Simulation summary

We ran HSE06 on Ga5Sb3N6As2 (P3m1) and found that its density of electronic states g(E) within roughly 0.4 eV on either side of the Fermi level is 0.192 states/eV per atom. We ran PBEsol on TiAl3-type NbGa₃ (under uniaxial strain of +1.6% in the [001] direction) and found that its energy difference ΔE with respect to the unstrained lattice is 3.087 meV atom⁻¹ and its uniaxial stress σ (positive in tension) is 3.944 GPa. We ran PBEsol on orthorhombic Ta₄W₃Al (Pmmm) and found that its lowest q = 0 optical phonon frequency ν_opt (minus sign if imaginary) is 69.03 cm^-1, its electron-phonon coupling constant λ is 0.284 and its average distance an electron travels between collisions at 300 K is 9.076 nm. When triclinic K₃ZnF₆ (P-1) is calculated with AM05, the density of electronic states g(E) within roughly 0.2 eV on either side of the Fermi level is 1.009 states/eV per atom. When φ-AgIn₂ is calculated with HISS, the lowest q = 0 optical phonon frequency ν_opt (minus sign if imaginary) is 53.19 cm^-1. When hexagonal Sc₃IrGa₅ (P-62m) is calculated with PBEsol, the atomic volume is 17 Å³ per atom. We ran PET-OMat-S (machine-learned potential) on tetragonal WRu₂Ga (P4/mmm) and found that its c44 is 131.2 GPa, its isotropic Poisson ratio (VRH) is 0.331, its polycrystalline P-wave velocity is 5.347 km s⁻¹, its transverse wave speed cT in a polycrystalline solid is 2.687 km s⁻¹ and its Debye temperature from elastic constants is 368.8 K. We ran WC on NbNi5 (F-43m) (at 6 GPa) and found that its density of electronic states g(E) within roughly 0.2 eV on either side of the Fermi level is 0.746 states/eV per atom. We ran HSE06+D3(BJ) on CuF3 (C2/m) (-0.8% biaxial strain in the (001) plane) and found that its lowest q = 0 optical phonon frequency ν_opt (minus sign if imaginary) is 170.5 cm^-1. When hexagonal HfWSe₂Te₂ (P-6m2) is calculated with rVV10, the c33 is 54.80 GPa, the c44 is 9.81 GPa and the isotropic Poisson ratio (VRH) is 0.372. When trigonal AsP (P-3m1) is calculated with rVV10, the density of electronic states g(E) within roughly 0.4 eV on either side of the Fermi level is 0.146 states/eV per atom. When Fe2CuPt (P4/mmm) is calculated with MACE-MPA-0 (machine-learned potential) (remark: doubtful: the cell and its end members may not have kept one structure), the energy relative to the composition-weighted average of Fe₃Pt and Cu₃Pt in their Pm-3m forms is 17.49 meV atom⁻¹.